{"formula": "methylated amorphous SiO₂ with 2.8 Si-CH₃/nm² and 1.4 OH/nm² (model of SiOCH)", "case": "bis(ethylcyclopentadienyl)ruthenium adsorbed, 1.45 nm² cell, gas at 10 Pa", "xc": "transition-state theory on optB88-vdW//r2SCAN+rVV10", "remark": "not checked against measurements; one patch of a glass that a learned potential made; the slab may have a lower form", "log10(θ) at adsorption-desorption equilibrium for the intact molecule, 250 °C, reactions ignored": -3.6}
{"formula": "clean (0001) surface of ruthenium", "case": "HfCl4 adsorbed on a full inhibitor layer of pivalic acid (bound by tBuCOOH → C5H9O2* + ½ H2; 3.8 per nm²), 1.57 nm² cell, gas at 10 Pa", "xc": "transition-state theory on optB88-vdW//r2SCAN+rVV10", "remark": "not checked against measurements; with estimated vibrations", "log10(θ) at adsorption-desorption equilibrium for the intact molecule, 250 °C, reactions ignored": -6.9}
{"formula": "β-Si₃N₄(0001) with 6.0 OH/nm² and 6.0 NH/nm²", "case": "tricarbonyl(trimethylenemethane)ruthenium adsorbed on a full inhibitor layer of (dimethylamino)trimethylsilane (bound by SiMe3(NMe2) + H* → SiC3H9* + C2H7N; 2.0 per nm²), 1.50 nm² cell, gas at 10 Pa", "xc": "transition-state theory on ωB97M-V//r2SCAN+rVV10", "remark": "not checked against measurements; the slab has a lower form; with estimated vibrations", "log10(θ) at adsorption-desorption equilibrium for the intact molecule, 250 °C, reactions ignored": -9.8}